## rhombohedral SnMgSr3O6 in R-3c
GGA-PBEsol results
ΔEf: -2.56 eV per atom